First-principles data

| crystal | system | theory | remark | activation energy [eV] | E$_{a}$,rev (from the adsorbed products) [eV] |
|---|---|---|---|---|---|
| Ag(111) with 0.9 Br per nm² on its terrace | etch step *AgBr + *Br → AgBr2(g) (the Ag is an adatom, and takes Br from the terrace), 1.15 nm² cell | RPBE//r²SCAN+rVV10 | not checked against measurements | 0.07 | 0.06 |